## clean 2×1-reconstructed Si(001) surface, band of the Si-Ge stretch of GeH3 bonded to Si (mixed with the motion of the slab's own bonds; one mode per cell) at the reacting site after the step GeH4(g) → GeH3* + H* (at the two atoms of one dimer (bare Si and bare Sn)), 2.4 nm² supercell
r2SCAN+rVV10 results
remark: the product may have lower forms; less sure, as it couples to atoms that were held
weight of the assigned motion in the band: 58 %

## (101)-oriented alpha-cristobalite SiO₂ with 4.9 Q3 Si-OH surface sites per nm², band of the bend of OH bonded to Si (mixed with the Si-O stretch of OH bonded to Si; bend of OH bonded to Hf and Si; the higher in wavenumber of 2 such; one mode per cell) at the reacting site after the step Hf-O-H* + AlMe3 → Hf-O-AlMe2* + CH4 (earlier: HfCl4 binds at O-H and loses Cl as HCl, then H2O replaces the grafted group's Cl with OH, releasing HCl (three times)), 1.6 nm² supercell
r2SCAN+rVV10 results
remark: the product may have lower forms
weight of the assigned motion in the band: 40 %

## (0001) surface of β-Si₃N₄ bearing 6.0 NH₂ and 6.0 NH per square nanometer, band of the scissor of NH2 bonded to Si (mixed with the scissor of NH2 bonded to Hf; scissor of NH2 bonded to Hf and Si; 4 modes per cell) at the reacting site after the step N-HfCl(NH2)2* + NH3 → N-Hf(NH2)3* + HCl (earlier: HfCl4 binds at N-H and loses Cl as HCl, then NH3 replaces the grafted group's Cl with NH2, releasing HCl (twice)), 1.5 nm² supercell
r2SCAN+rVV10 results
remark: the product may have lower forms
weight of the assigned motion in the band: 61 %

## otherwise H-terminated 4H-SiC(112̄0), band of the bend of SiH bonded to three C (mixed with the Si-C stretch of C bonded to four Si; the highest in wavenumber of 3 such; one mode per cell) at the reacting site after the step SiH4(g) → SiH3* + H* (at two bonded surface atoms (bare Si and bare C)), 1.1 nm² supercell
r2SCAN+rVV10 results
remark: the product may have lower forms
weight of the assigned motion in the band: 57 %

## HfO₂(1̄11) (monoclinic, hydroxylated, terminal OH 2.3/nm², bridging OH 2.3/nm²), band of the skeletal bend at CH bonded to two C and Ru (mixed with the antisymmetric Ru-C stretch of CH bonded to two C and Ru; 2 modes per cell) at the reacting site after the step O-H* + RuCp2 → O-Ru(C5H5)* + CpH, 1.3 nm² supercell
r2SCAN+rVV10 results
remark: the product may have lower forms
weight of the assigned motion in the band: 56 %

## bare Ir(111), band of the skeletal bend at CH bonded to two C and Ir (mixed with the rock of CH3 bonded to Pt; skeletal bend at Pt bonded to four C and three Ir; the higher in wavenumber of 2 such; one mode per cell) at the reacting site after the step Pt(MeCp)Me3 → Pt(MeCp)Me2* + Me*, 1.0 nm² cell
r2SCAN+rVV10 results
remark: other bonds also changed, which the equation doesn't show; the product may have lower forms
weight of the assigned motion in the band: 32 %

## hydroxylated α-Al2O3(0001), with 15.3 bridging OH per nm², band of the bend of OH bonded to two Al (mixed with the symmetric N-C stretch of CH3 bonded to N; rock of CH3 bonded to N; the higher in wavenumber of 2 such; one mode per cell) at the reacting site before the step O-H* + O-SiMe2(NMe2)* → (O)2SiMe2* + HNMe2 (earlier: SiMe2(NMe2)2 binds at O-H and loses NMe2 as HNMe2), 1.4 nm² cell
r2SCAN+rVV10 results
weight of the assigned motion in the band: 46 %

## adsorbate-free β-Ga₂O₃(010) surface, band of the rock of CH3 bonded to N (mixed with the antisymmetric deformation of CH3 bonded to N; the highest in wavenumber of 3 such; one mode per cell) at the reacting site after the step SiMe3(NMe2) → SiMe3* + NMe2*, 1.4 nm² supercell
r2SCAN+rVV10 results
remark: the product may have lower forms
weight of the assigned motion in the band: 75 %